| Formula | Symmetry | Case | Functional | Remark | Result |
|---|---|---|---|---|---|
| diamond (carbon) | - | Ti(i) | r2SCAN with HSE06 band edges | a lower state may be missing | highest stable charge state 2 e; lowest stable charge state -2 e |
| wurtzite zinc monoxide | - | In(Zn) | DD-RSH-CAM | a further charge may be stable; this method missed its lab check | highest stable charge state 1 e; lowest stable charge state 0.00 e |
| t-zirconium(IV) oxide | - | Ce(Zr) | r2SCAN with HSE06 band edges | the carriers may be the host's own; a charge may not be stable; not checked against measurements | highest stable charge state 2 e |
| ferroelectric lithium metatantalate | No. 161 | Mg(i) | r2SCAN with HSE06 band edges | a lower state may be missing; the guest may have taken a host atom's site; a further charge may be stable | highest stable charge state 2 e |
| FeSi-type ruthenium monosilicide | No. 198 | Cl(Si) | HSE06 | a further charge may be stable; this method missed its lab check | highest stable charge state 1 e; lowest stable charge state 0.00 e |
| tungstia | No. 14 | K(i) | r2SCAN with HSE06 band edges | a lower state may be missing | highest stable charge state 1 e; lowest stable charge state 0.00 e |
| beta-moly disilicide | - | Sb(Si) | DD-RSH-CAM | a further charge may be stable; this method missed its lab check | highest stable charge state 1 e; lowest stable charge state 0.00 e |
| beta-trisilicon tetranitride | - | Sc(Si) | DD-RSH-CAM | a lower state may be missing; the carriers may be the host's own; a charge may not be stable; a further charge may be stable; this method missed its lab check | highest stable charge state 1 e; lowest stable charge state -3 e |
| cubic strontium titanium trioxide | - | Li(Sr) | HSE06 | not checked against measurements | highest stable charge state 1 e; lowest stable charge state -1 e |
| dysprosium sesquioxide | No. 206 | Al(i) | HSE06 | a lower state may be missing; this method missed its lab check | highest stable charge state 3 e; lowest stable charge state -1 e |
| 3C-SiC | F-43m | Rh on C's site | r2SCAN with HSE06 band edges | - | highest stable charge state 1 e; lowest stable charge state 0.00 e |
| α-quartz germanium(IV) oxide | No. 152 | Y(Ge) | HSE06 | not checked against measurements | highest stable charge state 3 e; lowest stable charge state -1 e |
| cassiterite (tin(IV) oxide) | - | Pd(i) | DD-RSH-CAM | a further charge may be stable; a lower state may be missing; this method missed its lab check | highest stable charge state 4 e; lowest stable charge state 0.00 e |
| cristobalite-like GeSe2 | I-42d | Br on Se's site | DD-RSH-CAM | a further charge may be stable; this method missed its lab check | highest stable charge state 1 e; lowest stable charge state -1 e |
| alpha-As2Te3 | C2/m | Ru on As's site, on the 4i site with 6 Te neighbours at a mean 2.87 Å | DD-RSH-CAM | a further charge may be stable; this method missed its lab check | highest stable charge state 0.00 e; lowest stable charge state -1 e |
| carbon-for-sulfur substitution paired with a neighbouring sulfur vacancy within the same sulfur sublayer of free-standing 1L 2H-WS2 | - | - | dielectric-dependent range-separated hybrid r2SCAN | - | most positive stable charge state 1 e; most negative stable charge state -2 e |